Compound; Symmetry; System; Theory; Remark; Result
tetragonal TaRe2; No. 139; -; DFT (PBEsol); doubtful: the k-mesh, or the interpolation on it, may be too coarse; N(E) within ~0.4 eV of E_F 0.646 states/eV per atom
tetragonal CuZr2; No. 139; -; DFT-LDA; -; N(E) within ~0.4 eV of E_F 0.708 states/eV per atom
NbMoS4; C2/m; -; r2SCAN+rVV10; doubtful; N(E) within ~0.4 eV of E_F 0.425 states/eV per atom
MoRuP; P31m; neutral H interstitial, 27-atom cell; DFT (PBE); doubtful; N(E) within ~0.4 eV of E_F 0.692 states/eV per atom
MoN; P63/mmc; -; TPSS; -; N(E) within ~0.4 eV of E_F 0.382 states/eV per atom
monoclinic ZrTi2SnTe8; No. 10; Al_Sn center, substitution level 1/4; PBE+D3(BJ); -; N(E) within ~0.4 eV of E_F 0.495 states/eV per atom
monoclinic SnSi5Ge5C; No. 6; Sb_Si center (site 1 of 5), substitution level 1/10; DFT-LDA; -; N(E) within ~0.4 eV of E_F 0.137 states/eV per atom
orthorhombic ZrTiGe2Si2; No. 22; -; AM05; -; N(E) within ~0.4 eV of E_F 0.361 states/eV per atom
monoclinic CoNi3Ge2Si2; No. 6; -; DFT (PBE); -; N(E) within ~0.4 eV of E_F 0.338 states/eV per atom
tetragonal AgInSe2; No. 129; Hg_Ag center, substitution level 1/8; DFT (PBEsol); -; N(E) within ~0.4 eV of E_F 0.290 states/eV per atom
CrPd3Co2O6; C2/m; -; DFT (PBEsol); -; "N(E) within ~0.4 eV of E_F 0.373 states/eV per atom; spin polarization near E_F 17.51 %; maximum site-projected spin moment 2.160 μ_B"
briartite (Cu2FeGeS4); -; Al_Ge center, substitution level 1/4; DFT (PBE); not the ground state; "N(E) within ~0.4 eV of E_F 0.358 states/eV per atom; spin polarization near E_F -31.82 %; total magnetization of the cell 15.97 μ_B; maximum site-projected spin moment 3.094 μ_B"
monoclinic W3Al2MoN6; No. 8; -; optB88-vdW; -; N(E) within ~0.4 eV of E_F 0.266 states/eV per atom
orthorhombic TiSi; No. 65; W_Ti center, substitution level 1/16; r2SCAN meta-GGA; -; N(E) within ~0.4 eV of E_F 0.568 states/eV per atom
trigonal MoTaSTe3; No. 156; Bi_Te center (site 3 of 3), 16.7% Bi doping; DFT-LDA; doubtful; N(E) within ~0.4 eV of E_F 0.622 states/eV per atom
hexagonal TiTaSi2; No. 187; V_Ta^{0} center, 36-site supercell; r2SCAN meta-GGA; -; N(E) within ~0.4 eV of E_F 0.480 states/eV per atom
trigonal ordered W0.5Mo0.5N; No. 156; -; DFT (PBE); -; N(E) within ~0.4 eV of E_F 0.689 states/eV per atom
BaZn2P2; I4/mmm; Ga substituting for Zn, 25% Ga; WC; -; N(E) within ~0.4 eV of E_F 0.232 states/eV per atom
hexagonal CaMgCuS3; No. 189; -; BLYP; doubtful; N(E) within ~0.4 eV of E_F 0.548 states/eV per atom
trigonal Ag5Pb2O6; No. 162; Na_Ag center (3-fold site), substitution level 1/10; rev-vdW-DF2; -; N(E) within ~0.4 eV of E_F 0.109 states/eV per atom
NbW2S6; -; V_S^{0} center (next to 2 Nb and 1 W) in a sheet, 27-site supercell; DFT (PBEsol); -; N(E) within ~0.4 eV of E_F 0.420 states/eV per atom
trigonal Au3Cu3Sn5Bi; No. 156; Ag_Au center (site 2 of 3), 11.1% Ag doping; r2SCAN meta-GGA; -; N(E) within ~0.4 eV of E_F 0.351 states/eV per atom
orthorhombic PdGe; -; Si_Ge center, 6.25% Si doping; DFT (PBEsol); -; N(E) within ~0.4 eV of E_F 0.279 states/eV per atom
Hf2ReS3Se3; -; sheet; DFT (PBE); doubtful; N(E) within ~0.4 eV of E_F 0.558 states/eV per atom